Crystal; System; Functional; Remark; Energy cost of removal at the easiest site found, with any ligands abstracted from the surface [eV]
bare ZrN(100) following bromine adsorption, 14.3 × 10¹⁴ cm⁻² Br added; removal of one surface atom as Zr(g), 0.84 nm² cell; RPBE//r2SCAN+rVV10; "not checked against measurements; a rebuilt layer, which a real surface needn't reach; an upper bound; its electronic state is in doubt; may include the layer's own relaxation"; 12.87
Br-substituted hydroxylated MgO(111) (13.1 bridging OH/nm² before substitution, 3.3 OH/nm² replaced); removal of one surface atom as MgBr2(g), 0.92 nm² cell; RPBE//r2SCAN+rVV10; "not checked against measurements; an upper bound"; 2.80
HBr/GaAs(110) (6.7 molecules nm⁻² adsorbed on the clean surface); removal of one surface atom as AsBr3(g), 1.35 nm² cell; rev-vdW-DF2//r2SCAN+rVV10; "not checked against measurements; a rebuilt layer, which a real surface needn't reach; an upper bound"; 3.35
initially clean Rh(100) after adsorption of 20.9 Cl atoms per nm²; removal of one surface atom as RhCl(g), 1.15 nm² cell; rev-vdW-DF2//r2SCAN+rVV10; "not checked against measurements; a rebuilt layer, which a real surface needn't reach; an upper bound; r2SCAN+rVV10's magnetism here may be an artefact"; 5.01
Ge(111):Cl with one Cl per top Ge; removal of one surface atom as GeCl(g), 1.25 nm² cell; rev-vdW-DF2//r2SCAN+rVV10; "not checked against measurements; an upper bound"; 3.57
initially bare Ir(111), after adsorbing 7.9 O per nm²; removal of one surface atom as Ir(g), 0.76 nm² cell; rev-vdW-DF2//r2SCAN+rVV10; "not checked against measurements; an upper bound"; 8.45
initially bare cubic TaN(100), after replacing 2.6 N per nm² by 3 F each; removal of one surface atom as TaF(g), 0.77 nm² cell; rev-vdW-DF2//r2SCAN+rVV10; "not checked against measurements; an upper bound; its electronic state is in doubt; r2SCAN+rVV10's magnetism here may be an artefact; the starting surface has a lower form"; 8.19
(0001)-oriented β-phase Si3N4 with surface densities of 6.0 F/nm² and 6.0 NH/nm², onto which 4.0 HF/nm² have then adsorbed; removal of one surface atom as NH3(g), 1.50 nm² cell; r2SCAN+rVV10; "not checked against measurements; a rebuilt layer, which a real surface needn't reach; an upper bound"; 0.92
Si0.5Ge0.5(100)-(2×1), with one H on each dimer atom, after adsorbing 19.6 O per nm²; removal of one surface atom as SiO(g), 1.23 nm² cell; rev-vdW-DF2//r2SCAN+rVV10; "not checked against measurements; a rebuilt layer, which a real surface needn't reach; an upper bound; one random arrangement of the alloy"; 4.86
bixbyite-type Y2O3(111) prefluorinated with 3.1 F/nm² in bridge sites, after uptake of 2.1 HF/nm²; removal of one surface atom as YF3(g), 1.94 nm² cell; HSE06//r2SCAN+rVV10; "not checked against measurements; an upper bound"; 6.87
amorphous Si2N2O with NH2 (1.7 nm⁻²), OH (3.4 nm⁻²) and NH (3.4 nm⁻²), after adsorption of HF at 0.8 nm⁻²; removal of one surface atom as NH3(g), 1.18 nm² cell; RPBE//r2SCAN+rVV10; "not checked against measurements; a rebuilt layer, which a real surface needn't reach; an upper bound; one patch of a glass that a learned potential made; the starting surface has a lower form"; 3.83
F-terminated Si(111) (one F per top Si atom) with 3.5 F per nm² additionally adsorbed; removal of one surface atom as SiF2(g), 1.15 nm² cell; r2SCAN+rVV10; "not checked against measurements; a rebuilt layer, which a real surface needn't reach; an upper bound"; 2.36
diamond(111), with one H on each top C atom, after replacing 9.1 H per nm² by Cl; removal of one surface atom as CCl(g), 0.88 nm² cell; RPBE//r2SCAN+rVV10; "not checked against measurements; an upper bound"; 7.01
TiSi2(C54)(001), rearranged from the bare surface, at 11.5 adsorbed O per nm²; removal of one surface atom as Ti(g), 1.57 nm² cell; r2SCAN+rVV10; "not checked against measurements; a rebuilt layer, which a real surface needn't reach; an upper bound; r2SCAN+rVV10's magnetism here may be an artefact"; 6.40
HF/hydroxylated m-ZrO2(001), θ(HF) = 0.9 nm⁻², bridging OH before adsorption 7.5 nm⁻²; removal of one surface atom as H2O(g), 1.07 nm² cell; rev-vdW-DF2//r2SCAN+rVV10; "not checked against measurements; an upper bound"; 1.40
initially clean Nb(110) after adsorption of 19.6 F atoms per nm²; removal of one surface atom as NbF3(g), 0.92 nm² cell; r2SCAN+rVV10; "not checked against measurements; a rebuilt layer, which a real surface needn't reach; an upper bound"; 3.79
tetragonal SrTiO3(001) with SrO termination, initially bare, after uptake of 14.9 HF/nm²; removal of one surface atom as SrF2(g), 1.21 nm² cell; rev-vdW-DF2//r2SCAN+rVV10; "not checked against measurements; a rebuilt layer, which a real surface needn't reach; an upper bound"; 4.30
initially bare Al(100), after adsorbing 12.6 I per nm²; removal of one surface atom as AlI(g), 1.27 nm² cell; rev-vdW-DF2//r2SCAN+rVV10; "not checked against measurements; a lower structure may exist; a rebuilt layer, which a real surface needn't reach; an upper bound; its electronic state is in doubt; may include the layer's own relaxation"; 0.92
partially Br-exchanged AlN(10-10) (4.3 NH2 per nm² replaced by Br), originally with one NH2 on each top Al and one H on each top N; removal of one surface atom as AlBr3(g), 0.93 nm² cell; rev-vdW-DF2//r2SCAN+rVV10; "not checked against measurements; an upper bound"; 9.55
HF-covered rutile SnO2(110) (1.6 HF/nm², initially bare); removal of one surface atom as H2O(g), 1.29 nm² cell; HSE06//r2SCAN+rVV10; "not checked against measurements; an upper bound; sensitive to the slab's thickness"; 3.95
OH/H2O-terminated GaN(0001) (3:1, one ligand on every top Ga) after OH-to-Cl exchange at 8.6 sites/nm²; removal of one surface atom as GaCl3(g), 1.05 nm² cell; rev-vdW-DF2//r2SCAN+rVV10; "not checked against measurements; a rebuilt layer, which a real surface needn't reach; an upper bound; the polar slab has an unscreened field; the starting surface has a lower form"; 3.41
initially clean W(110) after adsorption of 4.7 Br atoms per nm²; removal of one surface atom as W(g), 0.85 nm² cell; rev-vdW-DF2//r2SCAN+rVV10; "not checked against measurements; an upper bound"; 9.93
bare InP(110) following iodine adsorption, 10.9 × 10¹⁴ cm⁻² I added; removal of one surface atom as PI3(g), 1.47 nm² cell; RPBE//r2SCAN+rVV10; "not checked against measurements; a rebuilt layer, which a real surface needn't reach; an upper bound"; -0.77
HBr-covered rutile TiO2(110) (7.8 HBr/nm², initially bare); removal of one surface atom as H2O(g), 1.15 nm² cell; HSE06//r2SCAN+rVV10; "not checked against measurements; a rebuilt layer, which a real surface needn't reach; an upper bound; sensitive to the slab's thickness"; 0.50
initially bare monoclinic HfO2(-111), after adsorbing 5.3 HCl per nm²; removal of one surface atom as H2O(g), 1.31 nm² cell; HSE06//r2SCAN+rVV10; "not checked against measurements; a rebuilt layer, which a real surface needn't reach; an upper bound"; 1.22
fluorinated α-Al2O3(0001), with 15.3 bridging F per nm², after adsorbing 4.4 HF per nm²; removal of one surface atom as AlF3(g), 1.37 nm² cell; rev-vdW-DF2//r2SCAN+rVV10; "not checked against measurements; a rebuilt layer, which a real surface needn't reach; an upper bound"; 2.67
initially clean Au(111) after adsorption of 6.9 Cl atoms per nm²; removal of one surface atom as AuCl3(g), 0.87 nm² cell; rev-vdW-DF2//r2SCAN+rVV10; "not checked against measurements; a rebuilt layer, which a real surface needn't reach; an upper bound"; 3.21
initially clean Pd(100) after adsorption of 3.3 Cl atoms per nm²; removal of one surface atom as PdCl2(g), 1.21 nm² cell; RPBE//r2SCAN+rVV10; "not checked against measurements; an upper bound; its electronic state is in doubt; r2SCAN+rVV10's magnetism here may be an artefact"; 3.78
HCl/Cu2O(111) (7.3 molecules nm⁻² adsorbed on the clean surface); removal of one surface atom as CuCl(g), 1.24 nm² cell; r2SCAN+rVV10; "not checked against measurements; a rebuilt layer, which a real surface needn't reach; an upper bound"; 2.88
4H-SiC(000-1), with one H on each top C atom, after adsorbing 2.0 H per nm²; removal of one surface atom as SiH(g), 0.98 nm² cell; RPBE//r2SCAN+rVV10; "not checked against measurements; a rebuilt layer, which a real surface needn't reach; an upper bound; on the hexagonally stacked one of this polytype's two terraces"; 8.42
α-quartz SiO2(0001), first with 9.7 F per nm², then with 5.6 HF per nm² adsorbed on top; removal of one surface atom as SiF4(g), 1.44 nm² cell; RPBE//r2SCAN+rVV10; "not checked against measurements; a rebuilt layer, which a real surface needn't reach; an upper bound"; 0.15
otherwise bare NiSi(010) slab (Pnma, with b the smallest lattice parameter) carrying 10.6 O adatoms per nm²; removal of one surface atom as NiO(g), 1.13 nm² cell; rev-vdW-DF2//r2SCAN+rVV10; "not checked against measurements; a rebuilt layer, which a real surface needn't reach; an upper bound; the starting surface has a lower form"; 7.98